Q: What does ωB97X-D3(BJ) give for gaseous NbF4(OtBu) (name: (tert-butoxo)tetrafluoroniobium)?
A: The minimum Nb–F distance between central atom and ligand is 1.863 angstrom, the longest Nb–F distance from the central atom to a ligand is 1.887 angstrom, the distance between Nb and O is 1.806 angstrom, the smallest angle between two Nb–F bonds at the same Nb atom is 86 degrees, the max. bond angle F-Nb-F is 163 degrees and the smallest fluorine–niobium–oxygen angle is 97 degrees.